According to rVV10, Nb2ReS3Se3 (Cm) has an E_form of -0.85 eV/atom.
At the WC level, Sr2TiSnO6 (Fm-3m) shows a computed band gap of 3.13 eV.
At the r2SCAN+D3(BJ) level, CH8N4O4Te (P-1, #2) (+1% equibiaxial strain in (100)) shows a harmonic average of the effective mass of holes over crystal directions of 2.652 m_0, a strain-induced change in total energy of 0.060 meV per atom and an average in-plane stress (tensile positive) of 0.071 GPa.
At the MACE-MPA-0 (machine-learned potential) level, AlSiSb (P-3m1, #164) shows a min. optical phonon freq. at Γ (imag. as negative) of 47.84 cm⁻¹.
At the CHGNet 0.3.0 (machine-learned potential) level, Ti4Ir2Co4NiPtAl4 (I-42m, #121) shows a V/N of 13.5 Å³ per atom.
According to PET-MAD-S 1.6 (machine-learned potential), Hf2Mg2C (R-3m, #166) has an E_form of -0.41 eV/atom.
At the r²SCAN level, Tl3GaAlSb5 (Imm2, #44) (-1.6% equibiaxial strain in (010)) shows an a-axis lattice constant of 4.491 angstrom, a b of 4.619 angstrom, a lattice parameter c of 32.01 angstrom, a density ρ of 6.595 g/cm3, an average nearest-neighbor distance ⟨dNN⟩ of 2.750 angstrom and a min. Ga–1NN distance of 2.677 angstrom.
According to MS-PBEl, Ni3CuAl2 (P3m1, #156) (ε_biax = +2.4% in the (11-20) plane, all other strains zero) has a computed band gap of 0.00 eV.